compound  space group  system  functional  remark  electron band mass [m0]
WMoO6  R3m  -1.5% (0001) biaxial strain  PBEsol  -  0.75
TlRbLi2TeSe  Pm  +3% (001) biaxial strain  r2SCAN  -  0.49
CuS2O7  P-1  -  PBEsol  doubtful  2.41
AlGeTe3  P-31m  -  r²SCAN+rVV10  doubtful  0.40
Be4CdTe5  I-4m2  -  mBJ  doubtful  0.42
Cs2H2SSe  P-1  -  AM05  -  0.38
BaHOBr  P63mc  -  LDA  -  0.36
Rb2CaSe2O8  R-3m  -  TASK  -  0.69
Cs3Rb2CuSbAs  R3m  -  PBEsol+D3(BJ)  -  0.19
ZnCd3TeSe3  R3m  -  PBEsol  -  0.05
MgZn6S6Se  R3m  -1% (0001) biaxial strain  r2SCAN  -  0.20
NiSiS  Pca21  -  PBEsol  -  0.97
NaInTiF6  P312  -  r2SCAN  doubtful  5.87
RuFeP4  P2/m  -1% biaxial strain in the (001) plane  r2SCAN  -  1.14
ScSeF  Pmmn  -  HSE06+D3  doubtful  4.24
RbPaF6  Cmme  at 7.5 GPa  r²SCAN+D3(BJ)  doubtful  6.11
TlCaSbCl6  P312  -  TASK  doubtful  1.84
Cs4Ag2AsSb  Amm2  -  PBEsol  doubtful  0.43
C20H19NO4  P-1  -  HSE06+D3(BJ)  doubtful  9.01
LiBaBiICl5  P1  -  r2SCAN  -  0.77
MgGa2O4  Pnma  +3.38% shear strain between [100] and [010]  r2SCAN  -  0.28
Ga4AlP5  R3m  +0.8% biaxial strain in the (0001) plane  r2SCAN  -  0.35
BaNiF6  R-3m  +1.5% (0001) biaxial strain  LDA  doubtful  1.82
CsAuHgTe2  Cmme  -  WC  doubtful: it relaxed to a cell whose proportions differ from the given one's by over 8%  0.33
C6H10BrNPbS2  P-1  -  r²SCAN+D3(BJ)  doubtful  1.86
C7H8P4Te  P2_1  -  HSE06+D3(BJ)  -  4.50
GeClBr  C2/m  -  TASK  -  0.58
C14H8S6  P2_1/c  -  vdW-DF-cx  -  2.47
C6H6INO  P2_1  pressurized to 1 GPa  rVV10  doubtful  3.86
BeCd3Se2Te2  Pmm2  -  PBEsol  -  0.09
MgLi2SiTe4  I-42m  -  PBEsol  -  0.34
C4H2N4S4  C2/c  pressurized to 3 GPa  r²SCAN+D3(BJ)-ATM  -  2.46